Relaxed structures from a DFT study of the reaction O-H* + HfCl4 → O-HfCl3* + HCl (first ligand exchange) on hydroxylated monoclinic HfO2(-111), with 2.3 terminal OH, 2.3 bridging OH and 2.3 H2O per nm²

They can include metastable forms, forms that only their symmetry keeps from distorting, and reference structures, such as a clean host or a free molecule. Many lattices were held, and may come from another functional. Learned potentials proposed many of the starting structures, and made any amorphous part.

A slab (3 Cl, 23 H, 37 Hf and 84 O atoms), relaxed in r2SCAN+rVV10 with the first 54 atoms held:
147
Lattice="11.8704 0 0 -4.9449 11.0328 0 0 0 27.5" pbc="T T F"
H 5.781 0.335 6.001
H 0.175 4.016 6.002
H 6.436 7.677 6
H 2.74 1.61 6.149
H 3.403 8.965 6.148
O 3.085 2.509 6.249
H 2.27 3.106 6.204
H 9.008 5.277 6.155
H 8.532 6.772 6.204
O 3.746 9.864 6.249
H 2.93 10.46 6.204
O -2.521 6.178 6.25
O 6.57 0.337 6.549
O 7.226 7.679 6.548
O 0.964 4.016 6.55
H 7.351 2.435 6.778
H 1.745 6.111 6.779
H -3.86 9.795 6.774
O 7.866 3.129 7.224
O 2.26 6.805 7.224
O -3.345 10.486 7.223
O 10.631 0.476 7.784
O 5.026 4.154 7.785
O -0.58 7.831 7.784
O 4.208 0.469 7.934
O -1.398 4.146 7.936
O 4.867 7.824 7.936
Hf 9.511 2.274 8.338
Hf 3.906 5.952 8.338
Hf -1.699 9.63 8.337
Hf 3.778 2.548 8.42
Hf -1.828 6.225 8.42
Hf 4.438 9.903 8.42
O 8.237 0.675 8.486
O 2.632 4.353 8.487
O -2.974 8.031 8.483
Hf 6.253 0.118 8.598
O 1.75 1.951 8.561
Hf 0.649 3.796 8.598
O 8.016 5.628 8.565
Hf 6.913 7.473 8.598
O 2.41 9.307 8.561
Hf 0.501 0.396 8.9
Hf 6.766 4.074 8.9
Hf 1.161 7.751 8.899
O 5.815 2.093 9.198
O 0.21 5.771 9.199
O 6.476 9.449 9.198
O -0.583 2.231 9.48
O 5.682 5.909 9.48
O 0.077 9.586 9.479
O 8.479 3.11 9.806
O 2.873 6.789 9.806
O -2.731 10.466 9.805
O 4.403 10.224 10.447
O 3.745 2.868 10.456
O -1.851 6.543 10.459
O 6.619 0.165 10.829
O 1.019 3.868 10.841
O 7.284 7.513 10.833
O 0.2 0.304 11.022
O 6.471 3.974 11.024
O 0.869 7.642 11.026
Hf 6.124 9.356 11.346
Hf 5.463 1.998 11.355
Hf -0.143 5.677 11.36
O -1.41 4.091 11.541
O 4.202 0.416 11.569
Hf -0.269 2.321 11.636
Hf 6 5.977 11.609
O 4.86 7.769 11.558
Hf 0.397 9.654 11.611
Hf 8.516 3.487 11.816
O 4.037 5.372 11.836
Hf 2.908 7.176 11.804
O -1.553 9.036 11.84
Hf -2.705 10.854 11.8
O 9.665 1.687 11.871
Hf 8.389 0.099 12.031
Hf 2.792 3.78 12.04
Hf -2.812 7.455 12.033
O 1.757 1.833 12.362
O 8.04 5.489 12.381
O 2.43 9.167 12.383
O -3.971 9.296 12.534
O 7.234 1.938 12.557
O 1.625 5.619 12.626
O 4.494 2.904 12.94
O 5.133 10.226 12.918
O -1.095 6.524 12.967
O 6.04 6.384 13.612
O 0.441 10.057 13.61
O -0.183 2.864 13.656
O 3.26 7.255 13.934
O -2.352 10.935 13.905
O 8.851 3.548 13.952
O 8.033 0.008 14.178
O 2.448 3.71 14.209
O -3.174 7.41 14.167
Hf 1.499 1.719 14.486
Hf 7.768 5.399 14.487
Hf 2.141 9.078 14.516
O 0.205 0.151 14.607
O 0.865 7.487 14.701
Hf -3.619 9.381 14.749
Hf 7.607 1.995 14.776
O 6.502 3.849 14.789
Hf 2.073 5.694 14.769
O 5.63 1.444 14.922
O 6.29 8.798 14.944
Hf 5.131 10.603 14.943
Hf 4.489 3.24 14.983
Hf -1.145 7.044 14.982
Hf 5.026 7.224 15.097
Hf -0.596 10.906 15.079
Hf -1.279 3.468 15.221
O 9.645 1.627 15.401
O -2.296 5.359 15.449
O -1.571 9.035 15.409
O 4.046 5.316 15.454
O 3.231 1.63 15.605
O 0.213 5.085 15.602
O 3.893 9.003 15.615
O 0.371 2.347 16.135
O 6.678 6.334 16.173
O 1.04 10.006 16.163
H 7.197 6.992 16.662
H 1.568 10.639 16.678
O 7.339 1.851 16.828
O -3.871 9.332 16.809
H 0.867 2.665 16.914
O 2.095 6.347 16.874
H 11.136 0.657 17.105
O 5.176 3.207 17.118
O -0.768 7.05 17.104
H 6.702 10.196 17.139
O 5.872 10.772 17.051
H 6.045 2.671 17.157
H 2.906 6.035 17.295
H 8.112 1.908 17.399
H 5.404 4.103 17.399
H -3.097 9.354 17.379
H -0.685 7.903 17.541
Hf 0.402 5.46 17.704
Cl -1.519 3.839 17.915
Cl 1.981 3.692 18.344
Cl 0.422 6.497 19.834

A slab (3 Cl, 23 H, 37 Hf and 84 O atoms), relaxed in r2SCAN+rVV10 with the first 54 atoms held:
147
Lattice="11.8704 0 0 -4.9449 11.0328 0 0 0 27.5" pbc="T T F"
H 5.781 0.335 6.001
H 0.175 4.016 6.001
H 6.436 7.677 6
H 2.74 1.61 6.149
H 3.403 8.965 6.148
O 3.085 2.509 6.249
H 2.27 3.106 6.204
H 9.008 5.277 6.155
H 8.532 6.772 6.205
O 3.746 9.864 6.249
H 2.931 10.46 6.204
O -2.521 6.178 6.25
O 6.57 0.337 6.549
O 7.226 7.679 6.548
O 0.965 4.016 6.55
H 7.351 2.435 6.778
H 1.745 6.111 6.779
H -3.86 9.795 6.774
O 7.866 3.129 7.224
O 2.26 6.805 7.224
O -3.345 10.486 7.223
O 10.631 0.476 7.784
O 5.025 4.154 7.785
O -0.58 7.831 7.784
O 4.208 0.469 7.934
O -1.397 4.146 7.936
O 4.867 7.824 7.935
Hf 9.511 2.274 8.338
Hf 3.906 5.952 8.338
Hf -1.699 9.63 8.337
Hf 3.778 2.548 8.42
Hf -1.828 6.225 8.42
Hf 4.438 9.903 8.42
O 8.237 0.675 8.486
O 2.632 4.353 8.487
O -2.974 8.031 8.483
Hf 6.253 0.118 8.597
O 1.75 1.951 8.561
Hf 0.649 3.796 8.598
O 8.016 5.628 8.565
Hf 6.913 7.473 8.598
O 2.41 9.307 8.561
Hf 0.501 0.396 8.899
Hf 6.766 4.074 8.9
Hf 1.161 7.751 8.899
O 5.815 2.093 9.198
O 0.21 5.771 9.199
O 6.476 9.449 9.198
O -0.583 2.231 9.48
O 5.682 5.909 9.48
O 0.077 9.586 9.479
O 8.479 3.11 9.806
O 2.873 6.789 9.806
O -2.731 10.466 9.805
O 3.742 2.856 10.448
O 4.403 10.212 10.447
O -1.862 6.539 10.461
O 6.622 0.156 10.828
O 1.017 3.859 10.833
O 7.274 7.517 10.844
O 0.204 0.297 11.021
O 6.469 3.982 11.022
O 0.865 7.639 11.024
Hf 5.478 1.988 11.335
Hf -0.148 5.675 11.349
Hf 6.122 9.354 11.349
O 4.205 0.41 11.566
Hf -0.267 2.307 11.614
O -1.409 4.095 11.556
O 4.863 7.763 11.594
Hf 0.39 9.647 11.609
Hf 5.994 5.983 11.657
Hf 8.502 3.499 11.812
O 4.037 5.359 11.835
Hf 2.915 7.159 11.814
O -1.561 9.034 11.826
Hf -2.701 10.847 11.801
O 9.661 1.694 11.851
Hf 8.392 0.113 12.027
Hf 2.788 3.769 12.025
Hf -2.827 7.457 12.044
O 1.771 1.821 12.373
O 8.016 5.502 12.397
O 2.433 9.151 12.38
O 7.234 1.954 12.544
O 1.619 5.619 12.601
O -3.973 9.292 12.559
O 4.51 2.889 12.902
O 5.142 10.23 12.913
O -1.107 6.555 12.956
O -0.183 2.803 13.61
O 0.422 10.032 13.615
O 5.992 6.34 13.702
O 8.846 3.591 13.938
O -2.346 10.915 13.91
O 3.273 7.201 13.986
O 8.026 0.038 14.143
O 2.481 3.707 14.181
O -3.175 7.377 14.193
Hf 1.482 1.717 14.498
Hf 7.742 5.395 14.525
Hf 2.148 9.079 14.48
O 0.202 0.171 14.573
Hf 7.622 1.983 14.819
O 6.498 3.799 14.822
Hf 1.978 5.672 14.755
O 0.901 7.499 14.779
Hf -3.592 9.384 14.772
O 5.627 1.385 14.924
Hf 4.518 3.152 14.92
Hf 5.143 10.662 14.928
Hf -1.137 6.923 14.968
Hf -1.264 3.525 15.1
O 0.052 5.132 15.091
O 6.328 8.814 15.058
Hf -0.623 10.852 15.094
Hf 5.019 7.304 15.229
O 9.685 1.655 15.36
O -1.557 8.96 15.422
O 3.891 9.094 15.51
O 3.228 1.62 15.589
O -2.369 5.327 15.639
O 3.972 5.254 15.638
O 0.369 2.56 16.142
O 6.673 6.249 16.168
O 1.026 9.94 16.188
O -3.646 10.037 16.734
H 1.606 10.535 16.689
O 7.502 1.761 16.824
H 0.862 2.737 16.963
O 1.871 5.634 16.975
H 7.022 6.466 17.037
O 4.932 3.343 17.081
O -0.417 7.256 17.148
H -0.218 8.207 17.099
H 6.785 10.473 17.097
O 5.8 10.744 17.058
H 6.64 1.684 17.243
H 10.692 0.632 17.346
H 5.873 3.437 17.294
H 1.175 5.035 17.276
H 0.462 6.836 17.257
H -3.047 9.688 17.398
Hf 3.781 4.915 17.708
Cl 4.286 7.376 17.761
Cl 2.198 3.312 18.655
Cl 5.135 4.935 19.675
